Computed values

Q: What does r²SCAN+rVV10 give for the tetragonal (P42/nmc) phase of HfO2 with cation-site Y on 6.25% of cation sites and anion-site H on 3.12% of anion sites (zero pressure, one Hf30Y2O62H2 SQS) (remark: not checked against measurements)?
A: The Hill bulk modulus is 184 GPa and the Hill shear modulus is 64 GPa.

Q: What does r²SCAN+rVV10 give for polar orthorhombic (Pca21) HfO2 with Mg on 6.25% of the cation sites and compensating vacancies on 3.12% of the O sites (polar-phase (111) in-plane lattice, ε_∥ = -2%, this phase in its lowest-energy epitaxial orientation, single quasirandom Hf30Mg2O62 supercell) (remark: not checked against measurements)?
A: The energy relative to the polar Pca21 film is 0.0 meV per formula unit.

Q: What does r²SCAN+rVV10 give for a silicon dangling bond back-bonded to three nitrogen atoms near the interface of Si3N4 on polar Al0.25Ga0.75N faces (1.0 Å into the amorphous Si3N4 from interface 2, the N face, (000-1), of Al0.25Ga0.75N against Si3N4, total charge 0, reaction: Si-H + H′2 → Si-H′ + HH′) (remark: one path at one site in one model; not checked against measurements)?
A: The energy of the initial state relative to the neutral passivated site alone and H2 in the gas is 0.72 eV, the energy of the transition state relative to the neutral passivated site alone and H2 in the gas is 2.45 eV and the energy of the final state relative to the neutral passivated site alone and H2 in the gas is 0.01 eV.

Task: estimate the LAK on r²SCAN geometries result for a Zn atom (neighbours O at 1.87, 1.89 and 1.91 Å; nearest metal Ga at 2.91 Å; 3.47 Å from the defect) at an O vacancy (charge +2; the missing O was bonded to 3 Ga; nearest metals Ga at 1.9 Å, Ga at 1.9 Å, Ga at 2.1 Å, Ga at 3.2 Å and Zn at 3.5 Å) in gallium zinc oxide (amorphous, 2 Ga per 1 Zn) (remark: such values missed their lab check; a learned potential made the glass; includes a lasting rearrangement of the glass).
Answer: quadrupole coupling C_Q of ⁶⁷Zn 54.1 MHz and field-gradient asymmetry η 0.22

Q: What does ωB97M-V/SMD//B3LYP-D4 with no outer waters give for the aqueous [Ce(C10H12N2O8)(OH)]²⁻ ion (roughly pentagonal bipyramidal, doublet, ligand bound by 2 amine N and 4 carboxyl O; ligand, in any protonation state: ethylenediaminetetraacetate)?
A: The intrinsic atomic orbital charge on Ce is 1.31 e, the intrinsic atomic orbital charge on the ethylenediaminetetraacetate ligand is -2.76 e, the intrinsic atomic orbital charge on the hydroxide ligand is -0.55 e, the intrinsic atomic orbital charge on the most positive H is 0.365 e and the spin population on Ce is 1.01.

Task: estimate the r²SCAN+rVV10 result for perovskite SrHfO3 with 4 Sn for Hf in 8 formula units (one quasi-random cell, stress-free, space group P-1) (remark: not checked against measurements).
Answer: computed band gap 4.01 eV

Q: What does r²SCAN+rVV10 give for a free-standing (001) film of 6 cation layers cut from monoclinic (P21/c) ZrO2 (2×1 cell, bare, doped with 2 Gd for Zr and 1 O vacancy per 54 Å² cell, dopants in the outermost cation layer) (remark: this method missed its lab check; includes the doped film's leaving its phase with the dopants in the middle)?
A: The segregation energy from the film's middle (negative if favorable) is -0.257 eV per Gd.

Task: estimate the r²SCAN+rVV10//rev-vdW-DF2 result for dissociation of adsorbed Ru(dmbd)(CO)3 into adsorbed Ru(CO)3 and adsorbed dmbd on Ru(10-15) carrying 5.9 preadsorbed NH per nm² (1.69 nm² cell, dmbd: 2,3-dimethylbutadiene) (remark: the same calculation in rev-vdW-DF2 missed its lab check on clean surfaces' barriers; the layer rearranges into a higher form than its reference, and a lower one may exist; an adsorbed state may be short-lived; the search may have missed a lower arrangement of the layer).
Answer: activation barrier from the adsorbed reactant 0.82 eV

Q: What does RPBE//rev-vdW-DF2 give for IrF4 on the (100) surface of iridium (remark: the same calculation in rev-vdW-DF2 missed its lab check on binding energies)?
A: The harmonic free energy of adsorption at 10 Pa (200 °C) is -0.25 eV, the harmonic free energy of adsorption at 10 Pa (300 °C) is 0.02 eV and the harmonic free energy of adsorption at 10 Pa (400 °C) is 0.29 eV.

Q: What does rev-vdW-DF2//r²SCAN+rVV10 give for the etch step (*Si)SiCl3 → *SiCl + SiCl2(g) (SiCl2 leaving; once the site has reacted with 2 HCl) on chlorine-passivated Si0.5Ge0.5(100)-2×1 surface with a single Cl bonded to every dimer atom (at the Si initially bonded to Cl at 2.04, 2.04 and 2.04 Å and to Si at 2.38 Å, breaking its 2.04 Å and 2.38 Å bonds, 1.22 nm² cell) (remark: r2SCAN+rVV10 missed its lab check on barriers; includes the strain of a crowded layer; may include the relief of strain in an etched pit; one random arrangement of the alloy)?
A: The reverse barrier (from the adsorbed products) is 0.40 eV.

Task: estimate the r²SCAN+rVV10 on rescaled rev-vdW-DF2 geometries result for an atomic H overlayer on stepped Rh(211) (9.9 at./nm² of H) (remark: the same calculation in rev-vdW-DF2 missed its lab check on pure metals; the slab may have a lower magnetic state).
Answer: mean adsorption energy per H atom (H taken from gaseous ½ H2, negative if exothermic) -0.61 eV

Q: What does PBEsol on r²SCAN geometries give for interstitial Sn in amorphous Ta4N (initially placed in the largest voids and relaxed, averaged over sites) (remark: not checked against measurements; a learned potential made the glass)?
A: The solution energy (against bulk Sn) is 0.07 eV.

Q: What does r²SCAN on HSE06 geometries give for the B-Be pair (B_Si–Be_Si) in 4H-SiC (4H polytype, charge 0, spin 1/2, on the hexagonal site of Si and the hexagonal site of Si, about C1 symmetry, nucleus: C with 1 Be at 1.81 Å and 3 Si at 1.86 Å, 3.07 Å from the atom with the most spin) (remark: the cell is far too small for this state; in a test radical the isotropic part was over 25% off the all-electron value)?
A: The isotropic ¹³C hyperfine coupling a is 7.28 MHz and the axial ¹³C hyperfine coupling b (A∥ = a + 2b) is 5.08 MHz.

Task: estimate the r²SCAN+rVV10 result for the band of the Y-O stretch of OH bonded to Y (one mode per cell) at the reacting site before the step Y-O-H* + HfCl4 → Y-O-HfCl3* + HCl (earlier: YCp3 binds at O-H and loses Cp as CpH, then H2O replaces the grafted group's Cp with OH, releasing CpH (twice)) on α-cristobalite SiO2(101) with 4.9 single silanols per nm² (1.6 nm² cell) (remark: one OH had gained or lost an atom beforehand, which the equation doesn't show; noisy force constants).
Answer: Cartesian force constant between the bond's two atoms (along the bond) 17.0 eV/Å²

Task: estimate the harmonic transition-state theory on rev-vdW-DF2 result for the reaction Al(CH3CH(CH2)CH3)3* → Al(CH3CH(CH2)CH3)2* + CH3CH(CH2)CH3* on Al/Sc-terminated Al3Sc(111) precovered with 2.0 Me-amd per nm² (2.03 nm² cell, Me-amd: N,N'-dimethylacetamidinate) (remark: this method missed its lab check on clean surfaces' barriers; the layer rearranges into a higher form than its reference, and a lower one may exist; may be too fast, as any rise to the separated fragments isn't counted).
Answer: log10 of the forward rate constant in s⁻¹ (200 °C) 7.0, log10 of the forward rate constant in s⁻¹ (300 °C) 7.9, log10 of the forward rate constant in s⁻¹ (400 °C) 8.5 and log10 of the reaction probability per collision from the gas (300 °C, if the layer doesn't block it) -6.0

Task: estimate the HSE06 on r²SCAN+rVV10 geometries result for polar orthorhombic (Pca21) ZrO2 with In on 6.25% of the cation sites and compensating vacancies on 1.56% of the O sites ((001) film, ε_xx = ε_yy = -2%, single SQS cell (Zr30In2O63), lowest unconstrained switching pathway found, 32 f.u. switched).
Answer: computed band gap (at the transition state) 5.07 eV